Computed values

DFT-r2SCAN gives H trapped at a vacancy of Ta in TiTaN2 (I41/amd) (remark: not checked against measurements; the real crystal is probably full of vacancies, unlike this ideal one; the lone vacancy reconstructs, with one Ti atom moved from its own site to a site of Ta) a log₁₀ c_v for 50% H trapping at 100 °C (c_v in vacancies per host atom) of -12.7, a log₁₀ c_v for 50% H trapping at 400 °C (c_v in vacancies per host atom) of -7.3 and a log₁₀ c_v for 50% H trapping at 800 °C (c_v in vacancies per host atom) of -4.8.